{"formula": "VSr2O3", "sg": "C2/m", "xc": "GGA-PBEsol", "bulk modulus [GPa]": 122}
{"formula": "Sr2MgCd3Sb2Bi2", "sg": "Cm", "xc": "MACE-MPA-0 (machine-learned potential)", "volume [Å³ per atom]": 32}